Calculated properties

| Compound | Symmetry | Case | Functional | Remark | Result |
|---|---|---|---|---|---|
| Si-I | - | pair made of an interstitial oxygen atom and a substitutional indium dopant (O$_{\mathrm{i}}$–In$_{\mathrm{Si}}$), charge 0, spin 1/2, about Cs symmetry, nucleus: Si with 1 O at 1.62 Å, 2 Si at 2.30 Å and 1 In at 2.65 Å, with the most spin | DD-PBE0 on HSE06 geometries | - | spin-up minus spin-down electron count in the atom's Voronoi cell 0.251 electrons |
| monoclinic HfO$_2$ | P2$_1$/c, #14 | oxygen divacancy (VO–VO), charge -3, spin 1/2, on the O site with 4 Hf at a mean 2.20 Å and the O site with 4 Hf at a mean 2.20 Å, about Ci symmetry, nucleus: Hf with 6 O at 2.06 to 2.28 Å, 3.36 Å from the atom with the most spin, mean of 2 alike | DD-PBE0 on HSE06 geometries | - | spin-up minus spin-down electron count in the atom's Voronoi cell 0.069 electrons |
| 4H-SiC | - | pair made of a silicon vacancy and fluorine substituting for carbon (VSi–FC), 4H polytype, charge -2, spin 1/2, on the hexagonal site of Si and the quasi-cubic site of C, about C1 symmetry, nucleus: Si with 4 C at 1.84 to 1.89 Å, 1.84 Å from the atom with the most spin | DD-PBE0 on HSE06 geometries | - | spin-up minus spin-down electron count in the atom's Voronoi cell 0.010 electrons |
| α-quartz SiO2 | P3221 | As on Si's site next to P on Si's site, charge +1, spin 1/2, about C1 symmetry, nucleus: Si with 4 O at 1.60 to 1.64 Å, 3.19 Å from the atom with the most spin | r2SCAN on HSE06 geometries | this charge is never the stable one | spin-up minus spin-down electron count in the atom's Voronoi cell 0.007 electrons |
| beta-Si3N4 | P63/m | Ti on Si's site next to a vacancy of N, charge 0, spin 1/2, on the N site with 3 Si at a mean 1.73 Å, about Cs symmetry, nucleus: Si with 3 N at 1.73 to 1.77 Å, 2.66 Å from the atom with the most spin | HSE06 | - | spin-up minus spin-down electron count in the atom's Voronoi cell 0.090 electrons; s-orbital spin population in the atom's PAW sphere 0.013 electrons; p contribution to the site's PAW-sphere spin magnetisation 0.029 electrons; d-orbital spin population in the atom's PAW sphere 0.004 electrons |
| sinoite (Si$_2$N$_2$O) | - | titanium substituting for silicon (TiSi), charge -1, spin 1/2, about C1 symmetry, nucleus: Si with 1 O at 1.63 Å and 3 N at 1.67 to 1.74 Å, 3.23 Å from the atom with the most spin | r2SCAN on HSE06 geometries | - | spin-up minus spin-down electron count in the atom's Voronoi cell 0.008 electrons |
| HfSiO4 | I41/amd | vacancy of Hf, charge -1, spin 1/2, about C1 symmetry, nucleus: Hf with 8 O at 1.97 to 2.36 Å, 2.36 Å from the atom with the most spin | DD-PBE0 on HSE06 geometries | this charge is never the stable one | spin-up minus spin-down electron count in the atom's Voronoi cell -0.008 electrons |